First-principles data

formula & symmetry & theory & magnetic moment [μB per atom] \\
\hline
TiNb2S6 (titanium niobium sulfide) & P-3m1 & vdW-DF-cx & 0.00 \\